Computed values

1. triclinic NbTaLi8K2O10 (space group P1, no. 1): PW91 (remark: doubtful: it includes the strain energy of another functional's geometry) enthalpy of mixing ΔH_mix from the P-1 end members KLi4NbO5 and KLi4TaO5 -0.115 meV atom⁻¹